Calculated properties

CsRbZrCl6 (F-43m), neutral Cs vacancy, 36-atom cell, from the pure elements by DFT (PBEsol) (remark: doubtful: it includes the strain energy of another functional's geometry) -> formation energy 5.73 eV
hexagonal La2O3 (P-3m1), neutral La vacancy, under +2% of biaxial strain in the (0001) plane, 30-atom cell, O-rich by DFT (PBE) (remark: doubtful) -> formation energy 3.27 eV
W₅Ge₃ (#193), neutral germanium monovacancy (V_Ge), 32-atom host supercell, Ge-rich regime by DFT (PBE) (remark: doubtful: it includes the strain energy of another functional's geometry) -> formation energy 0.43 eV
Ge₂Si₃ (#160), neutral silicon antisite on the germanium site (Si_Ge) (site 1 of 4), 40-atom host supercell, Ge-rich regime by DFT (PBE) -> formation energy -0.12 eV
Fe₅CoPd₂Ni₂ (#10), neutral iron antisite on the nickel site (Fe_Ni), 30-atom simulation cell, with respect to the elemental phases by MACE-MPA-0 (machine-learned potential) -> formation energy 0.32 eV
Sc₃Al₂N₅ (#12), neutral aluminum antisite on the scandium site (Al_Sc) (site 1 of 2), 30-atom simulation cell, with respect to the elemental phases by DFT (PBE) (remark: doubtful: it includes the strain energy of another functional's geometry) -> formation energy 1.33 eV
ScSn3 (P63/mmc), neutral C interstitial, 24-atom cell, Sc-rich by DFT (PBEsol) -> formation energy 1.76 eV
KMgP (#129), neutral magnesium monovacancy (V_Mg), 24-atom simulation cell, with respect to the elemental phases by DFT-LDA (remark: doubtful: it includes the strain energy of another functional's geometry) -> formation energy 3.65 eV